Task: estimate the LAK on r²SCAN geometries result for an O atom (bonded to 1 In, 1 Ga and 2 Zn; 3.87 Å from the defect) at interstitial H (charge -1; as H on metal; nearest metals Zn at 1.8 Å, In at 1.9 Å, Zn at 2.5 Å, Ga at 2.8 Å and In at 3.1 Å) in amorphous InGaZnO$_{4}$ with a low mass density of 5.53 g cm⁻³ (remark: such values missed their lab check; a learned potential made the glass; usually not the lowest form at this charge).
Answer: ¹⁷O C_Q 2.49 MHz